Calculated properties

[ωB97X-D3(BJ)] gaseous Sb4⁺, doublet, cation of: tetraantimony: shortest Sb-Sb bond length = 2.703 Å, longest Sb-Sb bond length = 2.901 Å